Computed values

When Se_Te (q = 0) in In₄TeSe₂S [R3m, No. 160] (32-atom cell, chemical potentials of the pure elements) is calculated with PBE+D3(BJ) (remark: doubtful), the formation energy is -0.56 eV.
We ran DFT-PBE on the TiAl3-type NbGa₃(100) surface (9.4 Å slab) (remark: doubtful: it includes the strain energy of another functional's geometry) and found that its surface energy is 1.46 J/m2.